Calculated properties

[LDA] TaW3S8 in No. 8, +2% biaxial strain in the (100) plane: strain energy = 12.35 meV atom⁻¹, mean biaxial stress (tension positive) = 5.787 GPa
[GGA-PBE] HgZnSeTe in No. 160, +2.4% biaxial strain in the (0001) plane: computed electronic band gap = 0.00 eV
[GGA-PBEsol] Co2GaAl in No. 123, +1.6% biaxial strain in the (100) plane: mean atomic volume = 11.7 A^3/atom
[rev-vdW-DF2] Sn5Ge3O8 in Cm (remark: doubtful: the cell's symmetry or starting geometry may have kept it from a lower structure): average electron effective mass = 0.39 m_e
[revPBE+D3(BJ)] rhombohedral Bi in No. 166, +1.5% shear strain between [1-100] and [0001]: computed electronic band gap = 0.00 eV; vs expt.: unstrained Bi (R-3m): smallest direct gap = 0.01 eV (0 K, L-point gap of a semimetal, indirect band overlap)
[GGA-PBE] AgCu2Ge in No. 6: mean atomic volume = 14.7 A^3/atom
[PET-OMat-S (machine-learned potential)] WSiC2 in No. 186, -1.5% biaxial strain in the (0001) plane: lowest optical-branch frequency at the BZ center (negative for an imaginary mode) = 54.04 cm^-1
[MACE-MPA-0 (machine-learned potential)] anti-NiAs-type NbN, started as NiAs type: ΔH_f = -1.00 eV per atom; vs expt.: NbN (phase not stated): formation enthalpy = -59 kcal/mol (298 K)
[GGA-PBE] Co3NiSi8 in No. 12: unit-cell parameter a = 12.61 Å, length of lattice vector b = 3.795 Å, lattice constant c = 6.569 Å, crystal density = 4.939 g/cm^3, average distance from each atom to its closest neighbor = 2.313 Å, β (conventional cell) = 100.1 degrees
[LDA] TaMoS2Se2 in No. 156: DOS near E_F (about ±0.4 eV) = 0.352 states/eV per atom
[r²SCAN] MoN in P63mc, at 10 GPa, started as wurtzite (remark: doubtful: it includes the strain energy of another functional's geometry): relative enthalpy ΔH (vs. NiAs-type) = 352.5 meV atom⁻¹
[GGA-PBEsol] SnGe2 in No. 58 (remark: doubtful: it includes the strain energy of another functional's geometry): ΔH_f = 0.25 eV per atom